{"formula": "W3MoSi8", "sg": "Cmmm", "xc": "DFT-LDA", "remark": "doubtful: it includes the strain energy of another functional's geometry", "formation energy [eV per atom]": -0.47}
{"formula": "Ag2SiTe3", "sg": "Imm2", "case": "uniaxially strained by -1.5% along [100]", "xc": "SCAN+rVV10", "energy relative to the unstrained cell [meV/atom]": 0.799, "uniaxial stress, positive in tension [GPa]": -0.597}